Computed values

[r2SCAN-D4/SMD//B3LYP-D4] the aqueous cleavage of the Si-Ge bond of SiH2(OH)-Ge(SiH3)3 (a cluster model of SiGe) by HF2⁻, 3 further explicit waters, etchant at 1 mol/L, associative path (remark: this method missed its lab check; in ωB97M-V/SMD it lies below a neighboring minimum, so is no barrier from that side; the vibrations don't confirm a saddle): G_rel(TS2) at 25 °C (Si–Ge bond rupture, isolated reactants = 0) = 22.6 kJ/mol
[PBE0-D3(BJ)] gaseous Co(CO)2(NO)(SMe2): magnitude of the dipole moment = 4.45 D, energy of the highest-lying occupied molecular orbital = -6.14 eV, computed E_gap (HOMO-LUMO) = 4.74 eV, zero-point correction = 266.7 kJ/mol, absolute entropy at 298 K (standard state) = 488 J/(mol K), harmonic wavenumber of the most intense infrared absorption = 2095 1/cm
[r2SCAN+rVV10//rev-vdW-DF2] reaction Mo(PhEt)2* → Mo(cyclo[C(CHCH3)CHCHCHCHCH])(PhEt)* + H* on Mo(110), PhEt: ethylbenzene (remark: this method puts whole depositions too far uphill): Δ_rE for separately adsorbed species = -3.86 eV
[r2SCAN+rVV10] P21/c Hf₀.₅Zr₀.₅O₂ with 6.25% of the cations replaced by Ba, charge-balanced by O vacancies at 3.12% site concentration, epitaxially strained to the (001) plane of the polar phase at +2% biaxial strain, in its own lowest-energy orientation, single Hf₁₅Zr₁₅Ba₂O₆₂ SQS: mean Bader charge on Ba atoms = 1.54 e, mean Bader charge on Hf atoms = 2.71 e, mean Bader charge on Zr atoms = 2.67 e, mean Bader charge on O atoms = -1.35 e